Simulation summary

Task: estimate the optB88-vdW result for Lu2Pb2O7 (C2/m).
Answer: electron effective mass 0.31 electron masses

Task: estimate the PBEsol result for Zr3HfO8 (Pmm2).
Answer: electron effective mass 0.78 electron masses

Task: estimate the r²SCAN result for AlPb2NbO6 (I4mm) (Amm2 order with 100% unlike pairs) (remark: doubtful).
Answer: electron effective mass 0.67 electron masses

Q: What does PBEsol+U give for Li6ZnO4 (P42/nmc)?
A: The electron effective mass is 0.55 electron masses.

Q: What does LAK give for AlGaIn2O6 (Cm, no. 8)?
A: The electron effective mass is 0.26 electron masses.

Q: What does GLLB-SC give for SnGeSeTe (Pmn21, no. 31) (-0.75% uniaxial strain along [100]) (remark: doubtful)?
A: The electron effective mass is 0.25 electron masses.

Q: What does PBE give for Sn2CdBaO6 (R3, no. 146)?
A: The electron effective mass is 0.21 electron masses.

Task: estimate the PBEsol result for lithium metasilicate (Li2SiO3) (Cmc21, no. 36) (-2.4% biaxial strain in the (001) plane).
Answer: electron effective mass 0.56 electron masses

Task: estimate the PBEsol result for ZnCd3Se4 (Pm, no. 6) (+2.4% uniaxial strain along [100], other dimensions held).
Answer: electron effective mass 0.06 electron masses

Q: What does PBEsol+D3(BJ) give for Cs2HgCl4 (P21) (+1.6% biaxial strain in the (010) plane) (remark: doubtful: it relaxed to a cell whose proportions differ from the given one's by over 8%)?
A: The electron effective mass is 0.54 electron masses.

Q: What does LDA give for CaZn2P2 (P-3m1) (+2% biaxial strain in the (0001) plane, other dimensions held)?
A: The electron effective mass is 0.31 electron masses.

Task: estimate the LDA result for Sc2YN3 (Cmcm, no. 63) (-0.75% uniaxial strain along [010]).
Answer: electron effective mass 0.35 electron masses

Task: estimate the PBEsol result for ZrGe3O8 (C222, no. 21) (-3% biaxial strain in the (100) plane, other dimensions held).
Answer: electron effective mass 0.43 electron masses

Q: What does PBEsol give for ZnCdSiGeO6 (R3, no. 146)?
A: The electron effective mass is 0.27 electron masses.

Q: What does optB88-vdW+U give for SnZnO2 (P4mm) (at 1.5 GPa)?
A: The electron effective mass is 0.47 electron masses.

Task: estimate the PBE result for InScN2 (Fd-3m, no. 227).
Answer: electron effective mass 0.24 electron masses

Q: What does GLLB-SC give for HfZrSi2O8 (Amm2) (at 3 GPa)?
A: The electron effective mass is 0.43 electron masses.

Q: What does PBE give for Ga3InO6 (Cm, no. 8) (+2.4% biaxial strain in the (100) plane)?
A: The electron effective mass is 0.18 electron masses.

Q: What does PBEsol give for CdBiS2Cl (Pnma) (-3% biaxial strain in the (100) plane)?
A: The electron effective mass is 0.43 electron masses.

Q: What does PBE give for SnZnCl6 (R-3, no. 148)?
A: The electron effective mass is 0.53 electron masses.

Task: estimate the PBE result for Ta2O5 (Pmmn) (-1% biaxial strain in the (010) plane).
Answer: electron effective mass 0.43 electron masses

Task: estimate the r2SCAN+rVV10 result for Pb2BiNbO6 (Pmm2).
Answer: electron effective mass 0.54 electron masses

Q: What does PBE give for Zr2HfGeO8 (I-4, no. 82)?
A: The electron effective mass is 1.25 electron masses.

Task: estimate the PBE result for CuLaS2 (P21/c, no. 14) (+1% uniaxial strain along [010]).
Answer: electron effective mass 0.49 electron masses

Q: What does PBE+D3 give for AlInO3 (P63/mmc, no. 194) (at 1.5 GPa)?
A: The electron effective mass is 0.26 electron masses.

Task: estimate the PBE+D4 result for Na2HOI (Pnma, no. 62).
Answer: electron effective mass 0.39 electron masses

Task: estimate the PBE+D3(BJ) result for HfGe2TiO8 (Pmm2, no. 25) (+2% uniaxial strain along [010]).
Answer: electron effective mass 0.39 electron masses

Q: What does revPBE+D3(BJ) give for BiKO2 (P4mm, no. 99)?
A: The electron effective mass is 0.32 electron masses.

Task: estimate the PBEsol result for Sc4InN5 (R-3m) (+3% biaxial strain in the (0001) plane).
Answer: electron effective mass 0.39 electron masses

Task: estimate the LDA+U result for Cu2BaO2 (I41/amd, no. 141) (-4.5% biaxial strain in the (100) plane, other dimensions held).
Answer: electron effective mass 0.31 electron masses

Task: estimate the mBJ result for SnGeSi2O8 (Immm, no. 71) (at 6 GPa).
Answer: electron effective mass 0.38 electron masses

Q: What does PBE give for MoTiN2O2 (C2/m, no. 12) (+1% biaxial strain in the (010) plane)?
A: The electron effective mass is 0.92 electron masses.